An In atom (bonded to 4 O; to 5 O without the defect; 3.93 Å from the defect) at interstitial H (charge -1; as a hydroxyl; nearest metals Ga at 2.3 Å, Ga at 2.4 Å, Zn at 2.4 Å, In at 2.6 Å and Zn at 2.7 Å) in amorphous InGaZnO₄ was studied in LAK on r2SCAN geometries (remark: such values missed their lab check, which had only other elements; a learned potential made the glass; it may ionize in a larger cell; metals trap two of the electrons, and in HSE06 such forms are almost never as stable as charge +1; includes a lasting rearrangement of the glass; the sign means little, as η is near 1), where its ¹¹⁵In C_Q equals -44 MHz.